DFT results

Cd6SSeTe4 (P3m1, No. 156) by SCAN → heat of formation -0.54 eV/atom
AlLaBi2O6 (P4/mmm, No. 123) by r2SCAN+rVV10 → density of states within about 0.2 eV of the Fermi energy 0.063 states/eV per atom
AgCuY2Se4 (Pm, No. 6) by PBE0-1/3 → calculated band gap 3.47 eV
In5AuLa (P4/mmm, No. 123) by r2SCAN meta-GGA → bulk modulus K 61 GPa
AuCuRb2Cl2Br4 (I4/mmm, No. 139), at 1.5 GPa by evGW0@PBEsol (remark: doubtful) → calculated Eg (direct) 0.863 eV
Zn3BeTeS3 (Imm2, No. 44), ordered, space group Cm, 42% unlike pairs by rSCAN → calculated band gap 1.70 eV
Rb2TlTb3S6 (C2/m) by HSE06 hybrid DFT → net magnetic moment μ 1.50 μB/atom
GeBr4 (I-42m, No. 121), at 3 GPa by HSE06+D3 → average electron effective mass 0.85 m_0
Fe4Hf5Ge (P4/mmm, No. 123) by DFT-LDA (remark: without LO-TO splitting) → highest-frequency Γ mode without LO–TO splitting 246 1/cm
ZrTi3C3 (Cmcm, No. 63) by BLYP (remark: doubtful: it includes the strain energy of another functional's geometry) → heat of formation -0.87 eV/atom
SiH4 (C2/c, No. 15), at 6 GPa by rev-vdW-DF2 → median optical transition energy 7.893 eV
Zr2Fe2GeSb (I-42d) by MACE-MPA-0 (machine-learned potential) → mean atomic volume 18.1 Å^3/atom
Zr2NiSbP (P63/mmc), +3.6% biaxial strain in the (0001) plane by DFT (PBEsol) → density of states within about 0.2 eV of the Fermi energy 0.401 states/eV per atom, energy difference ΔE with respect to the unstrained lattice 22.58 meV per atom, direction-averaged in-plane stress σip (positive for tension) 5.669 GPa
LuInSc2Tl4Se8 (C2/m), at 2 GPa by DFT-LDA → calculated band gap 0.00 eV
C3H6MoN2O6 (P21/m), at 1.5 GPa by evGW0@r2SCAN → calculated band gap 5.96 eV
MnFe5Ga4 (P4/mmm) by DFT (PBEsol) → density of states within about 0.2 eV of the Fermi energy 1.164 states/eV per atom, spin polarisation near the Fermi level -20.58 %, highest spin magnetic moment among all atomic sites 2.038 μB, magnetocrystalline anisotropy K per atom (K > 0 for an easy axis) -0.027 meV per atom, magnetocrystalline anisotropy energy density (positive for an easy axis) -0.384 MJ/m³, orbital moment m_orb of the most strongly magnetic element 0.009 μB
MnMoAs (F-43m, No. 216) by DFT-LDA → calculated band gap 0.00 eV
HgPbS2 (C2/m, No. 12) by WC → mean atomic volume 23.1 Å^3/atom
Ba4Al2Ge2AsP (Pm) by DFT (PBEsol) → heat of formation -0.71 eV/atom
YCoAlGa (Cmc21) by HSE06 hybrid DFT → mean atomic volume 17.3 Å^3/atom
Au4Mo (C2/m, No. 12), (010)-plane biaxial strain: -1% by DFT (PBEsol) → mean atomic volume 16.6 Å^3/atom
ordered TiSi0.75Ge0.25 (P2/m, No. 10) by r2SCAN meta-GGA → density of states within about 0.2 eV of the Fermi energy 0.499 states/eV per atom
Sn2TiIn3O6 (C2/m, No. 12), ordered, space group C2/m, 67% unlike pairs by HSE06 hybrid DFT → density of states within about 0.4 eV of the Fermi energy 0.113 states/eV per atom, highest spin magnetic moment among all atomic sites 0.760 μB
Rh2Ir2ZrSc3 (P4mm, No. 99) by r2SCAN meta-GGA → density of states within about 0.2 eV of the Fermi energy 0.446 states/eV per atom
Bi3Mg4K (R-3m, No. 166) by HSE06 hybrid DFT → heat of formation -0.43 eV/atom
Zn4STe3 (R3m) by MACE-MPA-0 (machine-learned potential) → Hill shear modulus 20.43 GPa, Hill Young's modulus EH 53.40 GPa, elastic constant C11 76.81 GPa, elastic constant C12 33.28 GPa, elastic constant C13 25.51 GPa, elastic constant C33 92.81 GPa
Sn3TiSSe7 (P3m1, No. 156), (0001)-plane biaxial strain: -0.75% by rVV10 → energy difference ΔE with respect to the unstrained lattice 1.014 meV per atom, direction-averaged in-plane stress σip (positive for tension) -0.859 GPa
V6AlSn (Pm-3) by HSE06 hybrid DFT → spin polarisation near the Fermi level -45.65 %, highest spin magnetic moment among all atomic sites 0.377 μB
GaMn4V3 (R-3m, No. 166) by MACE-MPA-0 (machine-learned potential) → elastic constant C44 121.8 GPa, VRH Poisson's ratio 0.284, polycrystalline P-wave velocity 7.031 km/s, transverse sound velocity vt of the polycrystalline aggregate 3.864 km/s, elastic Debye temperature θD 557.5 K
GaCo2Nb2As (I-42d, No. 122), fixed Nb2Co2GaSb cell by HSE06 hybrid DFT → average nearest-neighbour interatomic distance 2.480 Å, average of the 4 shortest interatomic distances from the As site 2.459 Å
Ru2YP2 (P4/nmm, No. 129) by PET-OMat-S (machine-learned potential) → elastic constant C44 29.01 GPa, VRH Poisson's ratio 0.394, polycrystalline P-wave velocity 5.481 km/s, transverse sound velocity vt of the polycrystalline aggregate 2.292 km/s, elastic Debye temperature θD 306.1 K
SiSn (P3m1) by SCAN → calculated Eg (direct) 0.336 eV